Q: What does HISS give for the vacancy-C pair (V_{O}–C_{Si}) in low quartz (SiO2) (total spin moment of 1 μB in the -1 charge state and 0 μB in the -2 charge state) (remark: it has rearranged away from the named sites; such values missed their lab check)?
A: The emission FWHM at 0 K for hole capture in charge state -2 is 0.64 eV.

Task: estimate the harmonic transition-state theory on optB88-vdW//rev-vdW-DF2 result for the reaction Al(CH3CH(CH2)CH3)(Cp)* → Al(Cp)* + CH3CH(CH2)CH3* on Al/Ru-terminated RuAl(110) (remark: the same calculation in rev-vdW-DF2 missed its lab check on barriers; an adsorbate's ring lies on the surface, and has nearly left its metal; the barrier may be far too high, as the top wasn't joined to the reactant; no saddle, as the path falls straight to the products).
Answer: log10 of the forward rate constant in s⁻¹ at 200 °C 4.7, log10 of the forward rate constant in s⁻¹ at 300 °C 6.1, log10 of the forward rate constant in s⁻¹ at 400 °C 7.1 and log10 of the reverse rate coefficient in s⁻¹ per surface site at 300 °C, for unit coverages of the reacting species 8.1